* ordered Al0.5In0.5N [P-4m2, tetragonal], +1% uniaxial strain along [100]: PBEsol (remark: doubtful) static dielectric constant ε_0 11.0
* Al2SnSe [I-42d, tetragonal]: r2SCAN static dielectric constant ε_0 14.0
* KLiO [Cmce, orthorhombic], +2.25% shear strain between [100] and [010]: r2SCAN static dielectric constant ε_0 9.2
* ordered Mg0.25Cd0.75S0.5Se0.5 [R3m, rhombohedral], at 1.5 GPa: r2SCAN static dielectric constant ε_0 8.4